Computed values

| crystal | case | functional | remark | result |
|---|---|---|---|---|
| pristine Mo(110) | reaction Hf(NMe2)4 → Hf(NMe2)3* + NMe2* (Hf(NMe2)4 = tetrakis(dimethylamido)hafnium) at a full inhibitor layer of aniline (bound by aniline → C6H6N* + ½ H2; 2.6 per nm²), 1.54 nm² cell | r2SCAN+rVV10 | not checked against measurements; from a constrained structure, not a true saddle | transition-state energy referenced to the reactants at infinite separation 2.38 eV; activation barrier relative to the adsorbed state 3.27 eV; inhibitor-induced shift in transition-state energy (inhibited minus uninhibited surface, each at its best site) 5.58 eV |
| amorphous Si<sub>3</sub>N<sub>4</sub> surface with 4.3 NH<sub>2</sub> nm⁻² and 4.3 NH nm⁻² | reaction Ru(tmm)(CO)3 → Ru(tmm)(CO)2* + CO (Ru(tmm)(CO)3 = tricarbonyl(trimethylenemethane)ruthenium) at a full inhibitor layer of hexafluoroacetylacetone (enol) (bound by Hhfac + NH2* → C5HO2F6* + NH3; 1.7 per nm²), less one molecule per cell,, 1.16 nm² cell | ωB97M-V//r2SCAN+rVV10 | not checked against measurements; an unconfirmed saddle; its edge-sharing tetrahedra may be unusually reactive; one patch of a glass that a learned potential made; the slab has a lower form | transition-state energy referenced to the reactants at infinite separation 0.99 eV; activation barrier relative to the adsorbed state 1.82 eV; inhibitor-induced shift in transition-state energy (inhibited minus uninhibited surface, each at its best site) 0.14 eV |
| a-TiO<sub>2</sub> (4.1 OH/nm²) | reaction O-H* + Ru(tmm)(CO)3 → O-Ru(CO)3(tmm·H)* (Ru(tmm)(CO)3 = tricarbonyl(trimethylenemethane)ruthenium) at a full inhibitor layer of (dimethylamino)trimethylsilane (bound by SiMe3(NMe2) + H* → SiC3H9* + C2H7N; 3.4 per nm²), less one molecule per cell,, 1.46 nm² cell | HSE06-D3(BJ)//r2SCAN+rVV10 | not checked against measurements; one patch of a glass that a learned potential made | transition-state energy referenced to the reactants at infinite separation 0.19 eV; activation barrier relative to the adsorbed state 0.86 eV; inhibitor-induced shift in transition-state energy (inhibited minus uninhibited surface, each at its best site) -0.03 eV; ΔE<sub>rxn</sub> (separated reactants → adsorbed products) -0.81 eV |
| a-Al<sub>2</sub>O<sub>3</sub> (7.2 OH/nm²) | reaction [CHO2]* + MoO2Cl2 → Cl* + [CHO2]MoO2Cl* at a full inhibitor layer of HCOOH (bound by HCOOH + OH* → CHO2* + H2O; 4.5 per nm²), 1.11 nm² cell | rev-vdW-DF2//r2SCAN+rVV10 | not checked against measurements; an unconfirmed saddle; one patch of a glass that a learned potential made; the slab has a lower form | transition-state energy referenced to the reactants at infinite separation 0.50 eV; activation barrier relative to the adsorbed state 1.33 eV |
| vitreous Si<sub>2</sub>N<sub>2</sub>O | reaction Si-N + H2O → Si-OH + H-N of one molecule with one Si-N bond, at one 1.75 Å bond picked as typical, with the attacked Si bonded to 4 N, and the leaving N to 3 Si at angles of 90° and 151° to the bond | r2SCAN+rVV10 | barely checked against measurements; a learned potential made the glass; probably about 0.2 eV too low, to judge by coupled cluster on molecules | energy of the activated complex relative to the free gas and the bare glass 2.36 eV |
| bare W(110) | reaction [C2H3O2]* + HfCp2Me2 → Me* + [C2H3O2]Hf(C5H5)2Me* (HfCp2Me2 = bis(cyclopentadienyl)dimethylhafnium) at a full inhibitor layer of acetic acid (bound by AcOH → C2H3O2* + ½ H2; 7.4 per nm²), 1.48 nm² cell | optB88-vdW//r2SCAN+rVV10 | not checked against measurements; from a constrained structure, not a true saddle | transition-state energy referenced to the reactants at infinite separation 6.79 eV; activation barrier relative to the adsorbed state 7.42 eV |
| bare TiN(100) surface | reaction Ru(EtCp)(dmpd) → Ru(EtCp)* + dmpd* (Ru(EtCp)(dmpd) = (2,4-dimethylpentadienyl)(ethylcyclopentadienyl)ruthenium) at a full inhibitor layer of pyridine (bound by pyridine → C5H4N* + ½ H2; 4.5 per nm²), 1.78 nm² cell | r2SCAN+rVV10 | not checked against measurements; from a constrained structure, not a true saddle; its electronic state is in doubt | transition-state energy referenced to the reactants at infinite separation 8.27 eV; activation barrier relative to the adsorbed state 8.91 eV; inhibitor-induced shift in transition-state energy (inhibited minus uninhibited surface, each at its best site) 8.19 eV |
| a-SiO<sub>2</sub> (4.1 OH/nm²) | reaction O-H* + HfCp2Cl2 → O-Hf(C5H5)2Cl* + HCl (HfCp2Cl2 = dichlorobis(cyclopentadienyl)hafnium) at a full inhibitor layer of bis(dimethylamino)dimethylsilane (bound by SiMe2(NMe2)2 + H* → SiC4H12N* + C2H7N; 2.1 per nm²), 1.45 nm² cell | optB88-vdW//r2SCAN+rVV10 | not checked against measurements; an unconfirmed saddle; one patch of a glass that a learned potential made; the slab has a lower form | transition-state energy referenced to the reactants at infinite separation 0.67 eV; activation barrier relative to the adsorbed state 1.83 eV; inhibitor-induced shift in transition-state energy (inhibited minus uninhibited surface, each at its best site) 1.20 eV |
| amorphous HfO2 with 6.7 OH per nm² | reaction O-H* + Hf(NMe2)4 → O-Hf(NMe2)3* + HNMe2 (Hf(NMe2)4 = tetrakis(dimethylamido)hafnium) at a full inhibitor layer of bis(dimethylamino)dimethylsilane (bound by SiMe2(NMe2)2 + H* → SiC4H12N* + C2H7N; 1.7 per nm²), 1.19 nm² cell | HSE06-D3(BJ)//r2SCAN+rVV10 | not checked against measurements; includes a rearrangement of the surface; one patch of a glass that a learned potential made; the top may be a constrained point on the way into the layer | transition-state energy referenced to the reactants at infinite separation 0.03 eV; inhibitor-induced shift in transition-state energy (inhibited minus uninhibited surface, each at its best site) 2.08 eV |
| Si(100)-(2×1), with one H on each dimer atom | reaction Si-H* + MoO2Cl2 → Si-MoO2Cl* + HCl at a full inhibitor layer of butylphosphonic acid (bound by BuPO3H2 + H* → PC4H10O3* + H2; 5.1 per nm²), 1.18 nm² cell | rev-vdW-DF2//r2SCAN+rVV10 | not checked against measurements; from a constrained structure, not a true saddle; other bonds change too | transition-state energy referenced to the reactants at infinite separation 4.37 eV; activation barrier relative to the adsorbed state 4.65 eV; inhibitor-induced shift in transition-state energy (inhibited minus uninhibited surface, each at its best site) 3.66 eV |
| organosilicate glass (SiCOH) with CH2 as a quarter of its bridges (modelled as Si32C16O48H32) | reaction Si-C + HCl → Si-Cl + H-C of one molecule with one Si-C bond, at one 1.87 Å bond picked for a low transition state, with the attacked Si bonded to 2 O and 2 C, and the leaving C to 2 H and 2 Si at angles of 108°, 108° and 120° to the bond | rev-vdW-DF2 on r2SCAN+rVV10 geometries | barely checked against measurements; the glass is a bond-switching model; probably about 0.2 eV too low, to judge by coupled cluster on molecules | energy of the activated complex relative to the free gas and the bare glass 1.06 eV; reaction barrier measured from the molecule's most stable state beside the bond 1.32 eV |
| bare Ru(0001) | reaction HfCl4 → HfCl3* + Cl* at a full inhibitor layer of trimethoxy(propyl)silane (bound by Si(nPr)(OMe)3 → SiC6H15O3* + ½ H2; 1.9 per nm²), less one molecule per cell,, 1.57 nm² cell | optB88-vdW//r2SCAN+rVV10 | not checked against measurements | transition-state energy referenced to the reactants at infinite separation -2.50 eV; activation barrier relative to the adsorbed state 0.33 eV; inhibitor-induced shift in transition-state energy (inhibited minus uninhibited surface, each at its best site) -0.26 eV; ΔE<sub>rxn</sub> (separated reactants → adsorbed products) -2.54 eV |
| pristine Cu(111) | reaction HfCl4 → HfCl3* + Cl* at a full inhibitor layer of ethanol (bound by EtOH → C2H5O* + ½ H2; 4.7 per nm²), 1.48 nm² cell | optB88-vdW//r2SCAN+rVV10 | not checked against measurements; includes a rearrangement of the surface; the inhibitors move aside, over an unknown barrier; the top may be a constrained point on the way into the layer | transition-state energy referenced to the reactants at infinite separation -0.01 eV; inhibitor-induced shift in transition-state energy (inhibited minus uninhibited surface, each at its best site) 0.69 eV |
| amorphous MoO<sub>3</sub> with an OH density of 4.1 nm⁻², as a model of native Mo oxide | reaction [C4H9S]* + MoCl5 → Cl* + [C4H9S]MoCl4 at a full inhibitor layer of butanethiol (bound by BuSH + OH* → C4H9S* + H2O; 4.1 per nm²), less one molecule per cell,, 1.46 nm² cell | HSE06-D3(BJ)//r2SCAN+rVV10 | not checked against measurements; one patch of a glass that a learned potential made | transition-state energy referenced to the reactants at infinite separation -0.34 eV; activation barrier relative to the adsorbed state 0.78 eV |
| amorphous SiOCN with 11 at.% H (Si<sub>40</sub>O<sub>40</sub>N<sub>18</sub>C<sub>10</sub>H<sub>14</sub> model) | reaction Si-O + H2O → Si-OH + H-O of one molecule with one Si-O bond, lowest found in a search over such bonds | r2SCAN+rVV10 | barely checked against measurements; the glass is a bond-switching model; probably about 0.2 eV too low, to judge by coupled cluster on molecules | energy of the activated complex relative to the free gas and the bare glass 0.23 eV |
| OH-terminated wz-CoO(0001), 5.7 bridge-bonded OH per nm², a model for cobalt's native oxide | reaction O-H* + Hf(NMe2)4 → O-Hf(NMe2)3* + HNMe2 (Hf(NMe2)4 = tetrakis(dimethylamido)hafnium) at a full inhibitor layer of acetylacetone (enol) (bound by Hacac + OH* → C5H7O2* + H2O; 2.8 per nm²), 1.40 nm² cell | rev-vdW-DF2//r2SCAN+rVV10 | not checked against measurements; from a constrained structure, not a true saddle; the true top may be higher; this method nearly closes the oxide's gap | transition-state energy referenced to the reactants at infinite separation 0.95 eV; activation barrier relative to the adsorbed state 1.58 eV |
| amorphous Al2SiO5 | reaction Si-O + HF → Si-F + H-O of one molecule with one Si-O bond, at one 1.57 Å bond picked for a low transition state, with the attacked Si bonded to 4 O, and the leaving O to 1 Si and 1 Al at an angle of 121° to the bond | r2SCAN+rVV10 | barely checked against measurements; a learned potential made the glass; other bonds change too; probably about 0.2 eV too low, to judge by coupled cluster on molecules; the search is unsure in glasses with a metal; the attacked bond doesn't fully break | energy of the activated complex relative to the free gas and the bare glass -0.28 eV; reaction barrier measured from the molecule's most stable state beside the bond 0.10 eV |
| bare C54 TiSi<sub>2</sub>(001) surface | reaction MoCp2H2 → C10H11Mo* + H* (by C-H scission, with further changes of bonds; MoCp2H2 = bis(cyclopentadienyl)dihydridomolybdenum), 1.57 nm² cell | optB88-vdW//r2SCAN+rVV10 | r2SCAN+rVV10 missed its lab check on barriers; a higher saddle may lie on the way; the slab has a lower form | transition-state energy referenced to the reactants at infinite separation -1.66 eV |